Simulation summary

| Formula | Space group | Functional | Remark | Fe3Ni5–Fe3Au5 mixing energy (P2/m endmembers as reference) [meV atom⁻¹] |
|---|---|---|---|---|
| Fe3NiAu4 | P2/m | EAM (force field) | doubtful: the cell and its end members may not have kept one structure | -37.60 |
| Fe3Ni3Au2 | P2/m | LDA (VWN) | doubtful: it includes the strain energy of another functional's geometry | 64.89 |